## H3PO4-mediated Si–O bond scission in the SiO2 model cluster Si(OSiH3)(OH)2-OSiH3 in water, 1 extra explicit H2O, etchant concentration 1 mol/L, stepwise via adduct
ωB97M-V/C-PCM//B3LYP-D4 results
remark: this method missed its lab check
Gibbs energy barrier at 25 °C (largest rise from the reactants or any minimum reached first): 82.6 kJ/mol
log10 of the Eyring rate per bond in s⁻¹ (25 °C, 1 mol/L of etchant): -1.7

## F⁻-induced scission of the Y–O bond of Y(OH)2(H2O)-OSi(OH)3 (a model cluster for Y silicate) in water, 3 additional explicit water molecules, 1 M etchant, alternative to the lowest pathway found, incoming group binds to the metal first
r²SCAN-D4/SMD//B3LYP-D4 results
remark: this method missed its lab check; the vibrations don't confirm a saddle; the metal has fewer neighbors than in many solids, so may react far more easily than its film; the metal may hold too few waters; ωB97M-V's barriers on metals are below measured ones; forms with a further bridge, which can be much lower, were left out
Gibbs energy barrier at 25 °C (largest rise from the reactants or any minimum reached first): 29.6 kJ/mol

## HF2⁻ attack on SiH(OSiH3)2–OSiH3 (molecular model of HSQ) in water with cleavage of the Si–O bond, microsolvated by 3 additional waters, etchant at 1 mol L⁻¹, second alternative to the lowest-energy path found, associative mechanism
ωB97M-V/C-PCM//B3LYP-D4 results
remark: this method missed its lab check; rough, as a constrained structure stands in for a saddle
Gibbs energy barrier at 25 °C (largest rise from the reactants or any minimum reached first): 57.5 kJ/mol

## the aqueous oxidation of the Ge-Ge bond of GeH2(OH)-GeH3 (a cluster model of germanium) by H2O2 with F⁻, 3 further explicit waters, etchant at 1 mol/L, its parts already together, an alternative to the lowest path found, multistep oxidation
ωB97M-V/SMD//B3LYP-D4 results
remark: this method missed its lab check; rough, as a constrained structure stands in for a saddle; probably too high, as this functional overestimates saddles with a long O-O bond; ωB97M-V's barriers for Ge and SiGe are far above those from measured etch rates
Gibbs energy barrier at 25 °C (largest rise from the reactants or any minimum reached first): 139.6 kJ/mol

## oxidation of a model Si(100) site by H2SO5 in water (Si-Si bond of SiH(OH)-Si, edge of a Si10 cage with H caps), alternative pathway (not the lowest found), one-step oxidation, +3 explicit H2O, 1 M etchant preassociated
r²SCAN-D4/SMD//B3LYP-D4 results
remark: this method missed its lab check
Gibbs energy barrier at 25 °C (largest rise from the reactants or any minimum reached first): 67.2 kJ/mol

## breaking of the silicon-silicon bond in SiF3-SiH2F (a molecular model of silicon) by the OH⁻ ion in water, 1 M etchant, 3 more waters treated explicitly, associative channel, distinct from the lowest-lying path found
ωB97M-V/C-PCM//B3LYP-D4 results
remark: this method missed its lab check; rough, as a constrained structure stands in for a saddle
Gibbs energy barrier at 25 °C (largest rise from the reactants or any minimum reached first): 78.9 kJ/mol

## the aqueous cleavage of the Si-N bond of Si(OH)3-NH2 (a cluster model of silicon nitride) by HF2⁻, no further explicit waters, etchant at 1 mol/L, an alternative to the lowest path found, associative path
LC-ωPBE-D3(BJ)/SMD//B3LYP-D4 results
remark: this method missed its lab check; with so few waters the barrier may be far off; ωB97M-V's Si-N barriers are far below those from measured etch rates
Gibbs energy barrier at 25 °C (largest rise from the reactants or any minimum reached first): 55.6 kJ/mol

## the aqueous cleavage of the Si-Si bond of Si(OH)3-SiH2SiH3 (a cluster model of silicon) by F⁻, 3 further explicit waters, etchant at 1 mol/L, associative path
LC-ωPBE-D3(BJ)/SMD//B3LYP-D4 results
remark: this method missed its lab check
Gibbs energy barrier at 25 °C (largest rise from the reactants or any minimum reached first): 60.8 kJ/mol
log10 of the Eyring rate per bond in s⁻¹ (25 °C, 1 mol/L of etchant): 2.1